First-principles data

amorphous Ge35As20Se45 by r²SCAN+rVV10 (remark: a learned potential made the glass) -> density 4.679 g/cm³, E-modulus 27.1 GPa, mean number of nearest neighbours 2.89, mean bond length 2.441 angstrom, energy of formation -0.0939 eV/atom
52.6HfO2–17Nb2O5–30.4ZrO2 glass (mol%) by r²SCAN with HSE06's shift (remark: a learned potential made the glass) -> calculated Tauc gap 4.31 eV, refractive index at 633 nm 2.187
Ge36Se64 glass by r²SCAN+D3 (remark: a learned potential made the glass) -> calculated bandgap energy with band tails omitted 1.66 eV
As28Ge5Se67 glass by DFT-r2SCAN (remark: a learned potential made the glass) -> ε(0) 10.6
amorphous Zn51In33Hf8Sn8 oxide by DFT-r2SCAN (remark: a learned potential made the glass) -> ε(0) 15.0
amorphous Si70Ca30 oxide by r²SCAN with HSE06's shift (remark: a learned potential made the glass) -> calculated Tauc gap 6.23 eV, refractive index at 633 nm 1.566
amorphous Al57Mg33La10 oxide by r²SCAN with HSE06's shift (remark: a learned potential made the glass) -> refractive index at 633 nm 1.735
As27Se73 glass by DFT-r2SCAN (remark: a learned potential made the glass) -> ε(0) 10.2
78.8SiO2–14.5Y2O3–6.7Al2O3 glass (mol%) by r²SCAN with HSE06's shift (remark: a learned potential made the glass) -> calculated Tauc gap 6.56 eV, refractive index at 633 nm 1.615
Si47N26C16B11 glass (2.835 g/cc) by r²SCAN with HSE06's shift (remark: a learned potential made the glass; this method failed a lab check: refractive index) -> refractive index at 633 nm 3.051
Al0.34Ca0.34Si0.32O0.89N0.4 glass by DFT-r2SCAN (remark: a learned potential made the glass) -> ε(0) 9.37
Al0.45Y0.24Si0.19Hf0.12O1.224N0.287 glass by r²SCAN with HSE06's shift (remark: a learned potential made the glass) -> calculated Tauc gap 4.89 eV, refractive index at 633 nm 1.879
64.6ZrO2–32.8HfO2–2.6La2O3 glass (mol%) by DFT-r2SCAN (remark: a learned potential made the glass) -> ε(0) 21.5
amorphous Ge17As8Te75 by r²SCAN with HSE06's shift (remark: a learned potential made the glass; this method failed a lab check: Tauc gap, between like materials) -> calculated Tauc gap 0.666 eV
61.3In2O3–18.9Ga2O3–19.8ZnO glass (mol%) by DFT-r2SCAN (remark: a learned potential made the glass) -> ε(0) 15.2
Ge42S58 glass by r²SCAN with HSE06's shift (remark: a learned potential made the glass; this method failed a lab check: Tauc gap, between like materials) -> calculated Tauc gap 1.67 eV
amorphous Al47Ca38Si15 oxide by r²SCAN with HSE06's shift (remark: a learned potential made the glass) -> calculated Tauc gap 5.75 eV, refractive index at 633 nm 1.680
24.2Ga2O3–48.4SnO2–27.3ZnO glass (mol%) by r²SCAN with HSE06's shift (remark: a learned potential made the glass) -> refractive index at 633 nm 2.007
Si55H37N8 glass (2.264 g/cc) by r²SCAN+rVV10 (remark: a learned potential made the glass) -> E-modulus 94.9 GPa, mean number of nearest neighbours 3.88, mean bond length 2.182 angstrom, energy of formation 0.0443 eV/atom, pressure P 7.1 GPa
As41Ag5Se54 glass by r²SCAN with HSE06's shift (remark: a learned potential made the glass) -> refractive index at 1550 nm 3.090
85.2Ta2O5–14.8GeO2 glass (mol%) by r²SCAN with HSE06's shift (remark: a learned potential made the glass) -> calculated Tauc gap 4.66 eV, refractive index at 633 nm 2.086
54.4SiO2–18.3Ta2O5–27.2HfO2 glass (mol%) by r²SCAN+rVV10 (remark: a learned potential made the glass) -> density 5.423 g/cm³, E-modulus 83.7 GPa, mean cation coordination number 4.92, mean bond length 1.862 angstrom, energy of formation -3.12 eV/atom
41.2In2O3–26.9Ga2O3–20.2MgO–11.8ZnO glass (mol%) by DFT-r2SCAN (remark: a learned potential made the glass) -> ε(0) 15.1
59.5SnO2–14.3Ga2O3–21.4SiO2–4.8Al2O3 glass (mol%) by r²SCAN+rVV10 (remark: a learned potential made the glass) -> density 5.355 g/cm³, E-modulus 114 GPa, mean cation coordination number 5.22, mean bond length 1.953 angstrom, energy of formation -2.10 eV/atom
62.1SnO2–17.9Al2O3–12.4In2O3–7.6Ga2O3 glass (mol%) by DFT-r2SCAN (remark: a learned potential made the glass) -> ε(0) 12.7
amorphous W50Zr50 by DFT-r2SCAN (remark: a learned potential made the glass) -> density 11.59 g/cm³, mean number of nearest neighbours 12.6, mean bond length 3.050 angstrom, energy of formation 0.230 eV/atom
63Bi2O3–37Ta2O5 glass (mol%) by r²SCAN+rVV10 (remark: a learned potential made the glass) -> density 8.437 g/cm³, E-modulus 64.7 GPa, mean cation coordination number 5.69, mean bond length 2.191 angstrom, energy of formation -2.13 eV/atom
49Ga2O3–29Al2O3–22In2O3 glass (mol%) by r²SCAN+rVV10 (remark: a learned potential made the glass) -> density 5.128 g/cm³, E-modulus 129 GPa, mean cation coordination number 4.83, mean bond length 1.938 angstrom, energy of formation -2.30 eV/atom
Si60H40 glass (1.896 g/cc) by DFT-r2SCAN (remark: a learned potential made the glass) -> ε(0) 9.65
amorphous Ta62Si38 by DFT-r2SCAN (remark: a learned potential made the glass) -> density 12.46 g/cm³, mean number of nearest neighbours 12.0, mean bond length 2.866 angstrom, energy of formation -0.290 eV/atom
Si0.58Ca0.28Al0.14O1.483N0.112 glass by DFT-r2SCAN (remark: a learned potential made the glass) -> ε(0) 7.36
58ZnO–28.4SnO2–13.6In2O3 glass (mol%) by r²SCAN with HSE06's shift (remark: a learned potential made the glass) -> refractive index at 633 nm 2.094